DFT results

Crystal & Symmetry & Case & Functional & Remark & Result \\
\hline
Ag2HgSI2 & Cmc21 & (100) surface, 6.8 Å film & r2SCAN+rVV10 & - & calculated energy gap 2.06 eV \\
ordered Ga$_{0.2}$Al$_{0.8}$N & I$\bar{4}$, No. 82 & (100) surface, 3.5 Å thick layer & rev-vdW-DF2 & doubtful: it includes the strain energy of another functional's geometry & surface energy γ 3.70 J/m2 \\
SnNi$_6$Y$_{12}$ & Im$\bar{3}$, No. 204 & neutral yttrium vacancy defect, 38 atoms per supercell, pure elements as reference & DFT (r2SCAN) & - & defect formation energy 2.62 eV \\
Ta$_2$CuO$_6$ & Imm2, No. 44 & - & DFT (r2SCAN) & - & ΔH$_f$ -2.50 eV atom⁻¹ \\
Sb2Se3 & - & Bi substituting for Se (site 1 of 2) in a sheet, 1 in 18 & hybrid DFT (HSE06) & doubtful: it includes the strain energy of another functional's geometry & substitutional energy 1.66 eV \\
VTaGe & P4/nmm, No. 129 & (100) surface, 7.1 Å thick layer & DFT (r2SCAN) & - & calculated energy gap 0.00 eV \\
Nb5Pd2 & I4/mmm & (100) surface, 6.6 Å film & r2SCAN+SOC & doubtful: it includes the strain energy of another functional's geometry & surface energy γ 2.57 J/m2 \\
Sr2ZnAl3 & Cm & (010) surface, 9.4 Å film & PET-OMat-S (machine-learned potential) & - & surface energy γ 0.74 J/m2 \\
NbLaO$_4$ & I4$_1$/a, No. 88 & - & hybrid DFT (HSE06) & - & cell length a 5.394 angstrom; unit cell dimension c 11.63 angstrom \\
Y2CoIn & Cmcm & - & DFT-PBEsol & - & electronic DOS in a window of about ±0.4 eV centered on the Fermi energy 0.827 states/eV per atom \\
Ta$_3$ZrC$_4$ & I4/mmm, No. 139 & neutral tantalum vacancy defect (site 2 of 2), 32 atoms per supercell, pure elements as reference & DFT (r2SCAN) & - & defect formation energy 4.64 eV \\
Y$_5$Si$_3$ & P6$_3$/mcm, No. 193 & substitutional palladium on the yttrium site (8-fold site), 10% Pd substitution & DFT (LDA) & - & electronic DOS in a window of about ±0.4 eV centered on the Fermi energy 0.705 states/eV per atom \\
AlZn$_2$AgTe$_4$ & I$\bar{4}$2m, No. 121 & substitutional gallium on the aluminum site, substitution level 1/4 & GW (G0W0 from r2SCAN) & - & calculated widest DOS gap near the Fermi level E$_F$ 1.914 eV; calculated E$_{gap}$ (HOMO-LUMO) 1.914 eV \\
In$_3$N$_2$P & R3, No. 146 & substitutional lead on the indium site (site 3 of 4), substitution level 1/12 & mTASK & - & total spin magnetic moment of the cell 1 Bohr magnetons; largest atomic spin magnetic moment 0.203 Bohr magnetons \\
Al$_5$GaSrBa$_4$ & P$\bar{6}$m2, No. 187 & substitutional indium on the gallium site, substitution level 1/4 & DFT-PBEsol & - & electronic DOS in a window of about ±0.4 eV centered on the Fermi energy 0.661 states/eV per atom \\
Ag$_7$Au$_5$ & Pmm2, No. 25 & neutral gold interstitial, supercell of 36 atoms & DFT (r2SCAN) & - & maximum host-atom displacement 2.156 angstrom \\
ordered Sn$_{0.5}$Ge$_{0.25}$Si$_{0.25}$ & Pm, No. 6 & neutral tin interstitial, supercell of 24 atoms & hybrid DFT (HSE06) & - & electronic DOS in a window of about ±0.4 eV centered on the Fermi energy 0.121 states/eV per atom \\
Al$_2$Cs$_2$P$_2$S & C2/m, No. 12 & neutral sulfur vacancy defect, 35 atoms per supercell, pure elements as reference & AM05 & doubtful: it includes the strain energy of another functional's geometry & defect formation energy 3.33 eV \\
Al$_5$InSb$_6$ & Pm, No. 6 & substitutional titanium on the aluminum site (site 3 of 5), substitution level 1/10 & DFT (r2SCAN) & - & total spin magnetic moment of the cell 1 Bohr magnetons; largest atomic spin magnetic moment 0.963 Bohr magnetons \\
CdZn4S4Se & I-4m2 & - & PET-MAD-S 1.6 (machine-learned potential) & - & ΔH$_f$ -0.94 eV atom⁻¹ \\
La2Cu2Al5Ga & Amm2 & - & DFT (r2SCAN) & - & polycrystalline shear wave velocity 3.382 km/s; elastic Debye temperature θ$_D$ 414.4 K \\
Mo$_3$Ta$_2$ & I4/mmm, No. 139 & substitutional rhenium on the molybdenum site (14-fold site), substitution level 1/15 & DFT-PBEsol & - & electronic DOS in a window of about ±0.4 eV centered on the Fermi energy 0.505 states/eV per atom \\
GaInSe$_3$ & C2/m, No. 12 & two-dimensional structure, 1 layer thick & DFT (r2SCAN) & doubtful: it includes the strain energy of another functional's geometry & ΔH$_f$ -0.61 eV atom⁻¹ \\
Ta2Nb2Ir5 & Immm & - & MACE-MPA-0 (machine-learned potential) & - & ΔH$_f$ -0.53 eV atom⁻¹ \\